First-principles data

We ran SevenNet-0 (machine-learned potential) on CdZn2O3 (space group Cmc21) and found that its formation energy is -1.32 eV per atom.